(101) surface of α-cristobalite SiO₂ with 4.9 Q³ silanols/nm², band of the bend of OH bonded to Hf (one mode per cell) at the reacting site after the step Hf-O-H* + Ti(OMe)4 → Hf-O-Ti(OMe)3* + MeOH (earlier: HfCl4 binds at O-H and loses Cl as HCl, then H2O replaces the grafted group's Cl with OH, releasing HCl (three times)), 1.6 nm² cell / rev-vdW-DF2 (remark: not checked against measurements; the product may have lower forms; less sure, as it couples to atoms that were held) / surface-normal component of the infrared intensity per cell: 67 km/mol